r2SCAN predicts that GdYO2Se (#156) has an atomic volume of 18 Å³/atom.